Computed values

B2 cobalt aluminide / LDA / ΔHf -0.7 eV/atom; vs observed: formation enthalpy -26.4 kcal/mol (298 K)
trigonal ordered ZnSe0.5Te0.5 [P3m1] / PET-OMat-S+D3(BJ) (machine-learned potential) / V/N 25 Å^3/atom
monoclinic LuCsS2O8 [C2/m], +1.5% isotropic strain within the (100) plane / HSE06 / theoretical bandgap 7.2 eV
monoclinic Co3RuSi8 [C2/m] / PBEsol / ΔHf -0.5 eV/atom
trigonal Al2Cr2NbTaC2 [P3m1] / SevenNet-l3i5 (machine-learned potential) / B0 163 GPa
hexagonal CuCr5Ge3 [P6_3/mcm] / PBE / ΔHf 0.1 eV/atom
monoclinic Mo2TaSc [P2/m] / revTPSS (remark: doubtful: it includes the strain energy of another functional's geometry) / ΔHf 0.1 eV/atom
rhombohedral Mo2Hf2C3 [R3m] / PET-MAD-S 1.6 (machine-learned potential) / ΔHf -0.5 eV/atom
tetragonal tungsten digermanide (WGe2) [I4/mmm], under 3 GPa / PET-OMAD-S (machine-learned potential) / V/N 15 Å^3/atom
rutile hafnium oxide, under 3 GPa / HSE06@PBE / theoretical minimum direct band gap 5.779 eV; vs observed: HfO2 (phase not stated) at ambient pressure: smallest direct gap 5.9 eV
cubic barium titanate [Pm-3m], uniaxial strain ∥ [001]: -1% / LDA / theoretical minimum direct band gap 1.795 eV; vs observed: unstrained BaTiO3 (Pm-3m): band gap 3.41 eV (thermal gap from high-temperature equilibrium conductivity (above 600 C), conductivity minimum vs PO2)
TaNb2AsO10 [Pm], at 2.5 GPa / PBE / V/N 15 Å^3/atom
cubic PtMoTi2 [Fm-3m] / PET-OMAD-S (machine-learned potential) / lowest zone-center optical phonon frequency (negative if imaginary) 173.1 cm-1
orthorhombic thallium lead iodide (TlPbI3) [Cmcm] / PBE / mean clamped-ion dielectric constant 6.191 / directionally averaged long-wavelength refractive index 2.488
NaMg4LaAs4 [P2/m] / PBEsol / B0 52 GPa
VP2O7 [P21], -2.4% biaxial strain in the (100) plane / PBE / largest local magnetic moment (spin contribution) 0.780 μ_B / elastic strain energy 7.822 meV/atom / ⟨σ∥⟩ (tension positive) -3.992 GPa
GaAl2AsSb2 [Cm] / r²SCAN+SOC / harmonic average of the effective mass of holes over crystal directions 0.162 m₀
tetragonal LiInO [P4/mmm] / LDA / mean density of states in a window of roughly ±0.2 eV centred on EF 0.148 states/eV per atom
monoclinic CoPt3SiGe3 [Pm] / PET-OMat-S (machine-learned potential) / B0 152 GPa
rock-salt lead telluride / PBEsol0 / theoretical bandgap 1.5 eV; vs observed: band gap 0.31 eV (rock salt, 300 K)
tetragonal HgCdBr2I2 [P-4m2] / GW (G0W0@PBE) / theoretical minimum direct band gap 2.380 eV
monoclinic Nb3ZrC2N2 [Pm] / MACE-MPA-0 (machine-learned potential) / ΔHf -0.6 eV/atom
rhombohedral NiCo2PtSi8 [R3m] / SCAN / mean density of states in a window of roughly ±0.4 eV centred on EF 0.211 states/eV per atom
Mn2SeTe [P-6m2], -1.2% uniaxial strain along [0001] / AM05 / net magnetic moment μ 0.0 μB per atom